First-principles data

As measured, HfO2 (Fm-3m) has a density of 10.3 g/cm³ (fluorite, high-temperature phase). Calculations on cubic HfO2 (space group Fm-3m) with DFT-r2SCAN (remark: doubtful: two programs disagree under PBEsol) yield a calculated density of 10.80 g/cm3.

Calculations on BaCaSn2O6 (space group P4/mmm) with DFT-r2SCAN yield a calculated density of 6.277 g/cm3, an average nearest-neighbor distance of 2.191 Å, a lattice parameter along the a axis of 4.074 Å, a unit-cell parameter c of 8.140 Å and a mean bond length between the Ca site and its 12 nearest neighbours of 2.837 Å.

With DFT-PBEsol, we obtain for SbAlO3 (space group R3m) a calculated density of 5.823 g/cm3, an average nearest-neighbor distance of 1.899 Å, a lattice parameter along the a axis of 5.366 Å, a unit-cell parameter c of 6.750 Å and a mean bond length between the Sb site and its 6 nearest neighbours of 2.439 Å.

Calculations on NbSi7C4Ge4 (space group P3m1) with rev-vdW-DF2 yield a calculated density of 4.372 g/cm3, an average nearest-neighbor distance of 2.127 Å, a lattice parameter along the a axis of 3.036 Å, a unit-cell parameter c of 29.89 Å and a mean bond length between the Nb site and its 10 nearest neighbours of 2.904 Å.

With DFT-PBE, we obtain for Cd2ZnSSe2 (space group I-4m2) a calculated density of 5.045 g/cm3, an average nearest-neighbor distance of 2.536 Å, a lattice parameter along the a axis of 4.195 Å, a unit-cell parameter c of 17.97 Å and a mean bond length between the Zn site and its 4 nearest neighbours of 2.503 Å.

Experiment gives SnO2 (tetragonal, P42/mnm) a density of 6950 kg/m³ (293 K). Calculations on SnO2 (space group P6_3mc) with r2SCAN+D3(BJ) yield a calculated density of 6.485 g/cm3, an average nearest-neighbor distance of 2.094 Å, a lattice parameter along the a axis of 3.206 Å, a unit-cell parameter c of 8.670 Å and a mean bond length between the O site and its 3 nearest neighbours of 2.095 Å.

Experiment gives BaTiO3 (P4mm) a density of 6.08 g/cm³. Calculations on BaTiO3 (space group R-3) with DFT-PBE yield a calculated density of 5.202 g/cm3, an average nearest-neighbor distance of 2.059 Å, a lattice parameter along the a axis of 5.497 Å, a unit-cell parameter c of 17.06 Å and a mean bond length between the Ba site and its 6 nearest neighbours of 2.740 Å.

Measurements on unstrained ScB12 (cubic, Fm-3m) find a density of 2.836 g/cm³ (X-ray density). With DFT-PBEsol, we obtain for ScB12 (space group Fm-3m) (-2.25% biaxial strain parallel to (110)) a calculated density of 3.010 g/cm3, an average nearest-neighbor distance of 1.740 Å, a minimum first-shell coordination distance d_min of B of 1.636 Å, a maximum distance from B to its first-shell neighbors of 1.763 Å and a strain perpendicular to the (110) plane of 0.785 %.

With DFT-PBEsol, we obtain for Cd2SeTe (space group R3m) a calculated density of 5.801 g/cm3, an average nearest-neighbor distance of 2.674 Å, a lattice parameter along the a axis of 4.437 Å, a unit-cell parameter c of 21.73 Å and a d_min(Cd–any atom) of 2.626 Å.

In the lab, Ru (P63/mmc) shows a density of 12.41 g/cm³ (hcp, 298 K, uncertain) and a = 2.71 Å (surface lattice constant of (0001)). With DFT-PBEsol, we obtain for hcp Ru (space group P63/mmc) a calculated density of 12.60 g/cm3, an average nearest-neighbor distance of 2.633 Å, a lattice parameter along the a axis of 2.689 Å, a unit-cell parameter c of 4.252 Å and a mean bond length between the Ru site and its 12 nearest neighbours of 2.661 Å.

Calculations on Al2B4N5As (space group P3m1) with PBE+D3(BJ) yield a calculated density of 3.501 g/cm3, an average nearest-neighbor distance of 1.721 Å, a lattice parameter along the a axis of 2.679 Å, a unit-cell parameter c of 18.47 Å and a mean bond length between the As site and its 3 nearest neighbours of 2.071 Å.

With DFT-PBEsol, we obtain for Si3Sn (space group Fm-3m) a calculated density of 4.803 g/cm3, an average nearest-neighbor distance of 2.835 Å, a lattice parameter along the a axis of 6.547 Å and a mean bond length between the Si site and its 8 nearest neighbours of 2.835 Å.